{"formula": "La2PdAl2 intermetallic", "sg": "C2/m", "case": "(0 0 1) surface, 9.2 Å slab", "xc": "HSE06 hybrid DFT", "theoretical band gap [eV]": 0.00}
{"formula": "ZrMnIrGe", "sg": "F-43m", "xc": "DD-PBE0", "theoretical band gap [eV]": 0.68}